Simulation summary

Crystal; System; Method; Remark; Reaction entropy at 298 K and 1 bar [J/(mol K)]; Zero-point contribution to the reaction enthalpy [kJ/mol]
gas-phase reaction MoOF4 + SiH(OSiH3)3 → MoH(O)F3 + SiF(OSiH3)3; "second reactant: a molecular model of a hydride; surface modeled: silica"; ωB97X-D3(BJ); -; 16.7; -1.1
RhCl3 + AlI3 → RhCl2I + AlClI2 (gas-phase ligand exchange); -; ωB97X-D3(BJ); a ground state's spin is unsure; 23.3; -0.2
ScCl3 + AlH3 → ScHCl2 + AlH2Cl (gas-phase ligand exchange); -; ωB97X-D3(BJ); -; 24.9; -0.6
gas-phase protolysis IrCp(CO)2 + HCl → IrCl(CO)2 + CpH; -; ωB97X-D3(BJ); -; 45.2; 6.9
protonolysis reaction SiH2I2(g) + CH3OH(g) → SiH2IOCH3(g) + HI(g); -; ωB97X-D3(BJ); -; -6.5; -10.1
gas-phase silylation Si(CH3)3(N(CH3)2) + Si2H6 → CH3Si(CH3)2SiH3 + SiH3N(CH3)2; -; ωB97X-D3(BJ); -; 13.3; 1.8
gas-phase oxygen transfer Ir(EtCp) + N2O → IrO(EtCp) + N2; -; ωB97X-D3(BJ); -; -23.9; 0.0
Ti(N(CH3)2)4 + SiH4 → Ti(N(CH3)2)3(SiH3) + HN(CH3)2 (silylation, gas phase); -; ωB97X-D3(BJ); -; 27.8; 12.6
silylation channel of the gas-phase Al(CH3)2Cl + SiHCl3 reaction leading to Al(SiCl3)(CH3)2 + HCl; -; ωB97X-D3(BJ); -; -11.3; -7.4
WCl6 + Si2H6 → WHCl5 + SiH3SiH2Cl (gas-phase ligand exchange); -; ωB97X-D3(BJ); -; 48.3; 5.3
the gas-phase reaction Hf(CH3)2Cp2 + Si(O)(OSiH3)3 → Hf(CH2)(CH3)Cp2 + Si(OH)(OSiH3)3; "second reactant: a molecular model of a non-bridging oxygen, which is an Si-O radical; surface modeled: silica"; ωB97X-D3(BJ); -; -0.3; -1.9
the gas-phase reaction MoOF4 + Si(NH2)4 → MoO(NHSi(NH2)3)F3 + HF; "second reactant: a molecular model of an amino group; surface modeled: silicon nitride"; ωB97X-D3(BJ) (ωB97X-V for some structures); the new group bends back onto the metal, which a surface may not allow; -21.6; -5.9
WF6 + AlCl3 → WClF5 + AlCl2F (gas-phase ligand exchange); -; ωB97X-D3(BJ); -; 23.0; -0.4
protonolysis reaction InCl3(g) + N2H4(g) → In(NH2NH)Cl2(g) + HCl(g); -; ωB97X-D3(BJ); -; 0.1; -13.9
gas-phase oxidative addition Ir(EtCp) + SiH2Cl2 → Ir(SiH2Cl)(EtCp)Cl; -; ωB97X-D3(BJ); -; -193.3; 7.3
silylation channel of the gas-phase Al(CH3)3 + SiHCl3 reaction leading to Al(SiCl3)(CH3)2 + CH4; -; ωB97X-D3(BJ); -; -15.4; 4.6